With HISS, we obtain for Al2O3/Ge(001) interface with a nearby oxygen vacancy (6.0 Å from the lower Ge(001) interface (interface 2) into the amorphous Al2O3, bonded to 3 Al atoms) (remark: one site in one model; one charge is only metastable; includes a wider rearrangement of the stack; not converged with the cell's size; a lower structure may be missing; the same calculation in HSE06 missed its lab check) a (+2/+1) charge transition level above the Ge VBM of 1.14 eV.